{"formula": "isolated neutral Ga–Ga diatomic system", "case": "zero of energy at infinitely separated atoms, lowest electronic state obtained", "xc": "scalar-relativistic Hartree-Fock", "remark": "not checked against measurements", "pair interaction energy at an interatomic distance of 0.6 Å [eV]": 839.7, "pair interaction energy at an interatomic distance of 0.7 Å [eV]": 485.6, "pair interaction energy at an interatomic distance of 0.8 Å [eV]": 294.9, "pair interaction energy at an interatomic distance of 0.9 Å [eV]": 173.6, "pair interaction energy at an interatomic distance of 1 Å [eV]": 103.6, "pair interaction energy at an interatomic distance of 1.1 Å [eV]": 64.26}
{"formula": "loss of one N atom from adsorbed NBN to the Ru(0001) surface, leaving BN* and N*", "xc": "rev-vdW-DF2", "remark": "not checked against measurements", "surface reaction energy ΔE, each adsorbate in its own cell [eV]": -0.39}
{"formula": "parallel bilayer of MoSe2 on WSe2 midway between AbA BcB and AbA CaC stacking", "case": "stacking written from the bottom layer up, anion sites capitalized, lattice mismatch fully accommodated by strain", "xc": "optB86b-vdW", "remark": "not checked against measurements", "change in electrostatic potential from the bottom vacuum to the top vacuum [mV]": -35.1}
{"formula": "rutile titania", "sg": "P4_2/mnm, tetragonal", "case": "vacancy-Al pair (V_O–Al_Ti), charge 0, spin 1/2, about C1 symmetry, nucleus: Al with 5 O at 1.76 to 1.95 Å, part of the defect, 2.87 Å from the atom with the most spin", "xc": "PBEsol on HSE06 geometries", "²⁷Al nuclear quadrupole coupling constant (NQCC) [MHz]": -8.99, "site spin magnetisation (Voronoi-cell integration) [electrons]": 0.002}
{"formula": "the reaction Rh(hfac)(CO)2(g) + 2 CH3CH2OH(g) → Rh(s) + 2 CH2CO(g) + 3/2 C2H2(g) + 4 CO(g) + 6 HF(g)", "case": "hfac: hexafluoroacetylacetonate", "xc": "rev-vdW-DF2", "remark": "this method missed its lab check, putting depositions too far uphill", "reaction energy (electronic) [eV]": 8.06, "free energy of reaction, ΔGr, at 200 °C and a partial pressure of 1 bar for each gas [eV]": -0.56, "free energy of reaction, ΔGr, at 300 °C and a partial pressure of 1 bar for each gas [eV]": -2.17, "free energy of reaction, ΔGr, at 400 °C and a partial pressure of 1 bar for each gas [eV]": -3.77}
{"formula": "diamond cubic Si", "sg": "Fd-3m", "case": "In on Si's site next to a vacancy of Si, net spin 0 μB at charge +1 and 1 μB at charge 0", "xc": "HSE", "remark": "it has rearranged away from the named sites; such values missed their lab check", "energy released on relaxing charge state +1 from the equilibrium geometry of charge state 0 to its own [eV]": 0.04, "Huang–Rhys factor S for relaxation in charge state +1 from the geometry of charge state 0": 1.5, "1D effective phonon energy ħΩ, charge +1, +1/0 CCD [meV]": 25, "energy released on relaxing charge state 0 from the equilibrium geometry of charge state +1 to its own [eV]": 0.03, "Huang–Rhys factor S for relaxation in charge state 0 from the geometry of charge state +1": 1.4, "1D effective phonon energy ħΩ, charge 0, +1/0 CCD [meV]": 25}
{"formula": "disilicon dinitride oxide", "sg": "Cmc2_1, orthorhombic", "case": "missing N atom, total spin moment of 1 μB in the 0 charge state and 0 μB in the -1 charge state", "xc": "HSE", "remark": "the same atoms are lower as another defect; such values missed their lab check", "0 K emission peak width (FWHM) for capture of a CBM electron by the 0 charge state [eV]": 0.65, "FWHM at 0 K of the luminescence from hole capture by a centre of charge -1 [eV]": 0.64}
{"formula": "HfO2", "sg": "Pca21", "case": "interstitial H, charge 0, spin 1/2, about C1 symmetry, nucleus: O with 1 H at 1.05 Å and 3 Hf at 2.12 to 2.32 Å, 1.05 Å from the atom with the most spin", "xc": "r2SCAN on HSE06 geometries", "remark": "this charge is never the stable one; the electron may be partly the host's own", "e²qQ/h for ¹⁷O [MHz]": -5.45, "site spin magnetisation (Voronoi-cell integration) [electrons]": 0.106}
{"formula": "amorphous InGaZnO4 of low density (5.24 g/cm³)", "case": "O atom (bonded to 2 In and 1 Zn at 1.85 to 2.10 Å), defect-free, quenched sample 3", "xc": "LAK on r2SCAN geometries", "remark": "such values missed their lab check; a learned potential made the glass", "C_Q(¹⁷O) [MHz]": 4.26}
{"formula": "Ga-substituted Pbca Hf0.5Zr0.5O2 (antipolar orthorhombic), Ga/(all cations) = 6.25%, compensating O vacancy site fraction = 1.56%", "case": "epitaxial constraint: polar phase (111), biaxial strain +2%, orientation of lowest energy for this phase, 1 SQS, Hf15Zr15Ga2O63", "xc": "HSE06 on r2SCAN+rVV10 geometries", "remark": "not checked against measurements", "energy above the polar Pca2_1 film [meV per formula unit]": 11.8}
{"formula": "low quartz (silicon dioxide)", "case": "Sn on the Si site, charge state -1, total spin 1/2, approximate point group C1", "xc": "DD-PBE0 on HSE06 geometries", "remark": "a lower, rearranged state exists", "N↑ − N↓ summed over all O atoms [electrons]": 0.53, "N↑ − N↓ summed over all Si atoms [electrons]": 0.01, "N↑ − N↓ summed over all Sn atoms [electrons]": 0.46}
{"formula": "pseudomorphic Ta on bare θ-TaN(0001), ending in Ta", "xc": "r2SCAN+rVV10", "remark": "this method missed its lab check on wetting; the slab's magnetism may be an artefact", "energy per atom to add ML 1, referenced to strain-free bulk metal (negative if wetting) [eV]": -0.18, "ΔEf (ML 2) per atom vs. unstrained bulk metal [eV]": 0.10, "ΔEf (ML 3) per atom vs. unstrained bulk metal [eV]": 0.12, "first-monolayer wetting energy per unit area relative to the bulk metal (negative = wetting) [J/m2]": -0.39, "binding energy per atom of the first monolayer relative to free atoms (positive = bound) [eV]": 8.49}
{"formula": "ZrO2 in the monoclinic P21/c phase, La substituting on 6.25% of cation sites and F on 3.12% of anion sites", "case": "stress-free, Zr30La2O62F2 SQS supercell, one configuration", "xc": "r2SCAN+rVV10", "remark": "not checked against measurements", "computed Eg (counting any defect levels) [eV]": 4.21}
{"formula": "aqueous oxidation of the Si-Si bond of SiH2(SiH3)-SiH3 (a cluster model of silicon) by H2O2 with H3O⁺", "case": "one-step oxidation mechanism, with 3 additional explicit waters, etchant as a preformed complex at 1 M", "xc": "ωB97M-V/C-PCM//B3LYP-D4", "remark": "this method missed its lab check", "reactant-complex free energy at 25 °C, referenced to the free reactants [kJ mol⁻¹]": 30.0, "ΔG of the product complex vs. separated reactants (25 °C) [kJ mol⁻¹]": -479.6}
{"formula": "clean Cu(100)", "case": "ordered monolayer of the phosphonic acid C2H7O3P (R-PO(OH)2 → RPO3H* + ½ H2, R = ethyl), 3.94 molecules per square nanometre, with 1 in the computational cell", "xc": "r2SCAN+rVV10 on rev-vdW-DF2 geometries", "remark": "this kind of calculation missed its lab check; such changes were mostly too negative", "work function shift relative to the uncoated surface [eV]": -1.34}
{"formula": "the gas-phase dissociative ionization e⁻ + GeH3(NHMe) → GeH3⁺ + NHMe + 2 e⁻", "xc": "PBE0-D3(BJ)//ωB97X-D3(BJ)", "remark": "not checked against measurements", "thermochemical reaction threshold ΔE(0 K) [eV]": 11.14}
{"formula": "free pair of neutral cobalt and iodine atoms", "case": "zero of energy at infinitely separated atoms, lowest electronic state obtained", "xc": "scalar-relativistic PBE0", "remark": "not checked against measurements", "pair interaction energy at an interatomic distance of 2.2 Å [eV]": -2.544}
{"formula": "(2×2)-O_fcc/Ir(111) at θ_O = 0.25", "case": "Cl atom (in Cl3Si; bonded to Si, and to Ir of the surface) of reacted Si2Cl6 (split into Cl2Si (on Ir and O), Cl3OSi (with O from the slab, on Ir) and Cl (on Ir)), at a coverage of 0.98/nm²", "xc": "r2SCAN ΔSCF on r2SCAN+rVV10 geometries", "remark": "not checked against measurements; other products may be lower", "Cl 2p3/2 CLS vs. Si-bonded Cl in gas-phase Si2Cl6 (WF of the adsorbate-free surface added) [eV]": -1.16, "initial-state contribution to the Cl 2p3/2 core-level shift relative to Cl bonded to Si in gas-phase Si2Cl6, with the work function of the adsorbate-free surface added [eV]": 1.04, "core-hole screening part of the Cl 2p3/2 CLS relative to Cl bonded to Si in an isolated Si2Cl6 molecule, with the pre-adsorption surface work function added to the binding energy [eV]": -2.20}
{"formula": "LiCu2Ge", "sg": "Fm-3m, cubic", "case": "(001)-oriented single crystal, current direction [110], completely diffuse boundary scattering at the surfaces", "xc": "r2SCAN + a Boltzmann size-effect model", "remark": "not checked against measurements; its bulk resistivity comes from a calculation that missed its lab check", "ρ(295 K) of a square wire, w = h = 5 nm [micro-ohm cm]": 26.3, "ρ(295 K) of a square wire, w = h = 10 nm [micro-ohm cm]": 16.6, "ρ(295 K) of a square wire, w = h = 20 nm [micro-ohm cm]": 11.6}
{"formula": "H loss from AlHFCl⁺ to give AlFCl⁺ in the gas phase", "xc": "ωB97M-V//ωB97X-D3(BJ)", "remark": "not checked against measurements", "energy of dissociation at 0 K [eV]": 0.30}
{"formula": "oxygen vacancy in amorphous In–Zn–O (In:Zn = 2:1)", "case": "168-atom supercell, sample 3", "xc": "HISS + transition-state theory with r2SCAN prefactors", "remark": "a learned potential made the glass; not checked against measurements; the highest saddle's energy is only estimated; corrected for the glass's own relaxation; a lower path may be missing", "activation energy of the defect diffusion coefficient, charge +2, 100–400 °C [eV]": 1.30, "base-10 logarithm of the diffusivity prefactor D0 in cm²/s in the +2 charge state, 100–400 °C": -1.0}
{"formula": "CuAu-ordered GaAlAs2", "sg": "P-4m2, tetragonal", "case": "H on the As site, chemically ordered alloy", "xc": "HSE", "remark": "a further charge may be stable", "max. stable charge state q [e]": 2, "minimum stable charge q_min [e]": -2}
{"formula": "gas-phase ion-pair formation e⁻ + RuCpCl → RuCl⁺ + Cp⁻ + e⁻", "xc": "r2SCAN-D4//ωB97X-D3(BJ)", "remark": "not checked against measurements", "thermochemical reaction threshold ΔE(0 K) [eV]": 10.81}
{"formula": "Si–F bond-breaking reaction of SiF3-F with NH3 in water", "case": "3 extra explicit H2O, [etchant] = 1 M, associative pathway", "xc": "DLPNO-CCSD(T)/CBS//B3LYP-D4 plus ωB97M-V/SMD solvation", "remark": "this method missed its lab check", "reactant-complex free energy at 25 °C, referenced to the free reactants [kJ mol⁻¹]": 32.6, "relative Gibbs energy of intermediate 1 (adduct, 25 °C, separated reactants = 0) [kJ mol⁻¹]": -55.6, "relative Gibbs energy of TS2 (2 H transfers, 25 °C, separated reactants = 0) [kJ mol⁻¹]": 1.4, "ΔG of the second intermediate vs. separated reactants (adduct, 25 °C) [kJ mol⁻¹]": -2.5, "free energy of the Si–N bond-forming transition state TS3 relative to the isolated reactants at 25 °C [kJ mol⁻¹]": 18.0, "Int3 adduct free energy vs. free reactants (25 °C) [kJ mol⁻¹]": -38.9}
{"formula": "Pd2Al3", "sg": "P-3m1", "case": "Al on Pd's site paired with one Pd vacancy", "xc": "r2SCAN + transition-state theory with r2SCAN vibrations", "remark": "this method missed its lab check on diffusion in compounds; a lower path may exist", "log₁₀ of the defect's own diffusivity parallel to c (cm²/s, not multiplied by defect concentration) at 300 °C": -24.1}
{"formula": "OH-covered Cu2O(100) (5.6 bridging OH per nm²), a model for native Cu oxide", "case": "reaction O-H* + SiMe3(NMe2) → O-SiMe3* + HNMe2 (SiMe3(NMe2) = (dimethylamino)trimethylsilane), A = 1.43 nm² per cell", "xc": "HSE06-D3(BJ)//r2SCAN+rVV10", "remark": "not checked against measurements", "ΔE_rxn (separated reactants → adsorbed products) [eV]": -1.92, "overall reaction energy, separated reactants to separated products [eV]": -1.21, "reaction energy for desorption of the gaseous product [eV]": 0.71}
{"formula": "an isolated pair of neutral Ca and Hf atoms", "case": "lowest electronic state found, head-on collision, by centre-of-mass energy", "xc": "scalar-relativistic Hartree-Fock", "remark": "not checked against measurements; lacks spin-orbit coupling, which matters here", "r_min(E = 1 eV) [Å]": 2.542, "r_min(E = 3 eV) [Å]": 2.192, "r_min(E = 10 eV) [Å]": 1.753, "r_min(E = 30 eV) [Å]": 1.425, "r_min(E = 100 eV) [Å]": 1.098}
{"formula": "gaseous BH2⁻", "case": "triplet, anion of: boron dihydride", "xc": "ωB97M-V//ωB97X-D3(BJ)", "remark": "a ground state's spin is unsure", "singlet–triplet electronic energy gap (ES − ET) [eV]": 0.00}
{"formula": "the gas-phase ion-pair formation e⁻ + GeCl3(acac) → GeCl2(acac)⁺ + Cl⁻ + e⁻", "case": "acac: acetylacetonato", "xc": "PBE0-D3(BJ)//ωB97X-D3(BJ)", "remark": "not checked against measurements", "thermochemical reaction threshold ΔE(0 K) [eV]": 5.81}
{"formula": "the gas-phase reaction Hf(CH2SiMe3)(NMe2)3 → Hf(NMe2)3 + CH2SiMe3", "xc": "a collision-limit estimate on CCSD(T)//PBE0-D3(BJ)", "remark": "not checked against measurements", "log10 of an upper bound on the high-pressure rate constant in s⁻¹ at 200 °C": -17.6, "log10 of an upper bound on the high-pressure rate constant in s⁻¹ at 300 °C": -10.9, "log10 of an upper bound on the high-pressure rate constant in s⁻¹ at 400 °C": -6.2}
{"formula": "TiSi", "sg": "Pnma", "case": "Pt on Ti's site", "xc": "LAK + defect scattering theory", "remark": "not checked against measurements; only the initial slope, as a whole at.% may add far less", "direction-averaged residual resistivity per atomic percent in the dilute limit [μΩ cm per at.%]": 204}
{"formula": "pseudomorphic Rh/Au(111)", "xc": "r2SCAN+rVV10", "lattice mismatch strain with respect to the film's own fcc (111) (positive for a film in tension) [%]": 8.2}